Task: estimate the scalar-relativistic r²SCAN result for an isolated pair of neutral O and W atoms (lowest electronic state found, positive if the W end is positive).
Answer: dipole at 1.1 Å internuclear separation -2.43 D, dipole at 1.2 Å internuclear separation -1.29 D, dipole at 1.3 Å internuclear separation -0.30 D, dipole at 1.4 Å internuclear separation 0.55 D and dipole at 1.5 Å internuclear separation 1.29 D

Q: What does scalar-relativistic r²SCAN give for an isolated neutral V–Hf atom pair (lowest-energy state found, μ > 0 for Hf(δ+) polarity)?
A: The dipole at 1.3 Å internuclear separation is -0.38 D, the dipole at 1.4 Å internuclear separation is -0.23 D, the dipole at 1.5 Å internuclear separation is -1.39 D, the dipole at 1.6 Å internuclear separation is -1.30 D, the dipole at 1.8 Å internuclear separation is -1.12 D and the dipole at 2 Å internuclear separation is -1.09 D.

Q: What does PBE0-D3(BJ) give for gaseous PbI2?
A: The dipole moment of the molecule, μ is 3.63 D, the highest occupied molecular orbital (HOMO) energy is -7.27 eV, the theoretical E_LUMO − E_HOMO is 3.99 eV, the zero-point energy (ZPE) is 2.3 kJ/mol, the standard entropy S° at 298 K is 348 J/(mol K) and the strongest IR band position (harmonic) is 163 cm^-1.

Q: What does scalar-relativistic r²SCAN give for an isolated neutral Kr–Sr atom pair (lowest-energy state found, μ > 0 for Sr(δ+) polarity)?
A: The dipole at 3.5 Å internuclear separation is -2.03 D, the dipole at 3.75 Å internuclear separation is -1.54 D and the dipole at 4 Å internuclear separation is -1.10 D.

Task: estimate the ωB97M-V without VV10//ωB97X-D3(BJ) result for gaseous La(SH)2 (name: bis(sulfanyl)lanthanum).
Answer: permanent dipole moment (PDM) 4.84 D

Task: estimate the ωB97X-D3(BJ) result for gaseous W(OB(OSiH3)2)F5.
Answer: electric dipole magnitude 3.97 D

Task: estimate the PBE0-D3(BJ) result for gaseous Hf(NMe2)3(Me-amd) (Me-amd: N,N'-dimethylacetamidinato).
Answer: dipole moment of the molecule, μ 3.21 D, highest occupied molecular orbital (HOMO) energy -5.26 eV, theoretical E_LUMO − E_HOMO 4.86 eV, zero-point energy (ZPE) 983.0 kJ/mol, standard entropy S° at 298 K 701 J/(mol K) and strongest IR band position (harmonic) 1615 cm^-1

Q: What does ωB97X-D3(BJ) give for gaseous Co(CH2CHCH2)(SiH2Cl)Cl(CO)2 (remark: a species has a lower, rearranged form)?
A: The electric dipole magnitude is 4.64 D.

Task: estimate the PBE0-D3(BJ) result for gaseous ZnH(SiMe3).
Answer: dipole moment of the molecule, μ 0.99 D, highest occupied molecular orbital (HOMO) energy -6.54 eV, theoretical E_LUMO − E_HOMO 5.65 eV, zero-point energy (ZPE) 307.9 kJ/mol, standard entropy S° at 298 K 386 J/(mol K) and strongest IR band position (harmonic) 1855 cm^-1

Q: What does ωB97M-V without VV10//ωB97X-D3(BJ) give for gaseous Rh(allyl)3 (name: tris(allyl)rhodium)?
A: The permanent dipole moment (PDM) is 0.41 D.

Q: What does PBE0-D3(BJ) give for gaseous WO2I2?
A: The static dipole moment is 2.52 D, the highest occupied molecular orbital energy is -8.41 eV, the theoretical frontier orbital energy gap is 4.86 eV, the zero-point energy (ZPE) is 20.7 kJ/mol and the standard entropy S° at 298 K is 380 J/(mol K).

Q: What does scalar-relativistic r²SCAN give for an isolated neutral B–Sb atom pair (lowest-energy state found, μ > 0 for Sb(δ+) polarity)?
A: The dipole at 0.125 Å internuclear separation is 1.42 D, the dipole at 0.15 Å internuclear separation is -0.50 D, the dipole at 0.2 Å internuclear separation is -0.27 D, the dipole at 0.25 Å internuclear separation is -0.16 D, the dipole at 0.3 Å internuclear separation is -0.33 D and the dipole at 0.35 Å internuclear separation is -0.85 D.